[DFT (r2SCAN)] KInGe2O6 [C2/c]: rigidity modulus = 48.9 GPa, Young's modulus E = 125 GPa, Poisson's ratio = 0.28, crystal density = 4.89 g/cm³, B = 96.3 GPa, AU = 0.24